Simulation summary

When wurtzite BP is calculated with SCAN, the hole mass (harmonic mean over directions) is 0.352 m_e.